DFT results

formula & symmetry & case & theory & remark & result \\
\hline
polar o-HfO2 co-doped on the cation sublattice with Lu (6.25%) and Nb (6.25%) & - & zero external stress, random alloy modelled by one Hf28Lu2Nb2O64 SQS & DFT-PBEsol & not checked against measurements & mean optical permittivity 5.24 \\
amorphous In-Ga-Zn oxide (In:Ga:Zn = 4:1:1) & - & Ga atom (bonded to 5 O; 3.93 Å from the defect) at an O vacancy (charge +2; the missing O was bonded to 3 In and 1 Ga; nearest metals In at 2.2 Å, Ga at 2.2 Å, In at 2.4 Å, In at 2.7 Å and Zn at 3.0 Å) & LAK on r2SCAN geometries & such values missed their lab check; a learned potential made the glass; includes a lasting rearrangement of the glass & quadrupole coupling C_Q of ⁷¹Ga 13.8 MHz \\
Ni(CO)4 adsorbed on Ni/Si-terminated NiSi(111) precovered with 2.6 H per nm² & - & 1.16 nm² cell & RPBE//rev-vdW-DF2 & the same calculation in rev-vdW-DF2 missed its lab check on clean surfaces; an adsorbed state may be short-lived & adsorption energy (negative if bound) 0.52 eV; change in adsorption energy from the clean surface (positive if weaker) 0.02 eV \\
[RuO(NH3)(H2O)4]²⁺ dissolved in water & - & octahedral, S = 1 & B3LYP-D4/C-PCM with no outer waters & - & highest harmonic wavenumber 3801 cm-1 \\
NH2/NH-terminated amorphous Si3N4 (4.3 NH2/nm², 4.3 NH/nm²) & - & reaction [C2H3O2]* + Ru(dmbd)(CO)3 → [C2H3O2]Ru(dmbd)(CO)2* + CO (Ru(dmbd)(CO)3 = tricarbonyl(2,3-dimethylbutadiene)ruthenium) at a full inhibitor layer of acetic acid (bound by AcOH + NH2* → C2H3O2* + NH3; 4.3 per nm²), less one molecule per cell,, cell footprint 1.16 nm², gas pressure set to 10 Pa & transition-state theory on ωB97M-V//r2SCAN+rVV10 & not checked against measurements; an unconfirmed saddle; its edge-sharing tetrahedra may be unusually reactive; one patch of a glass that a learned potential made; the slab has a lower form; with estimated vibrations & log10 of the rate constant of the reaction from the adsorbed state in s⁻¹ (250 °C) -4.9 \\
orthorhombic ZrSi2 & Cmcm & randomly distributed O interstitials, c = 11.8/100 per lattice site & DFT-PBEsol & - & density 4.80 g/cm³; volume change from the perfect crystal with as many sites (uncertain by 0.5 points or more) 8.2 % \\
gas-phase reaction Ge(NH2)(NMe2)3 → Ge(NH2)(NMe2)2 + NMe2 & - & - & ωB97M-V//PBE0-D3(BJ) & not checked against measurements & bond dissociation enthalpy at 298 K 305.8 kJ/mol; Gibbs energy of reaction at 298 K and 1 bar 244 kJ/mol; Gibbs energy of reaction at 500 K and 1 bar 201 kJ/mol; Gibbs energy of reaction at 700 K and 1 bar 159 kJ/mol \\
Si-I & - & defect pair of substitutional platinum and substitutional arsenic, charge -1, spin 1, about C3v symmetry, nucleus: Si with 4 Si at 2.35 to 2.36 Å, 5.99 Å from the atom with the most spin, mean of 3 alike & PBEsol on HSE06 geometries & the ground state is unsure; sensitive to the k-mesh; rough, as it's sensitive to the k-mesh; the isotropic part lacks core polarization & isotropic ²⁹Si hyperfine coupling a -3.55 MHz; axial ²⁹Si hyperfine coupling b (A∥ = a + 2b) -0.71 MHz \\